amorphous In-Ga-Zn oxide (In:Ga:Zn = 2:1:2), In atom (bonded to 5 O and 1 H; to 6 O without the defect; 2.18 Å from the defect) at an O vacancy holding one H (charge +1; as H on metal; the missing O was bonded to 1 In, 1 Ga and 1 Zn; nearest metals Ga at 1.8 Å, Zn at 1.9 Å, In at 2.2 Å, In at 3.5 Å and Ga at 3.5 Å)
functional: LAK on r2SCAN geometries
remark: such values missed their lab check, which had only other elements; a learned potential made the glass
quadrupole coupling C_Q of ¹¹⁵In: -238 MHz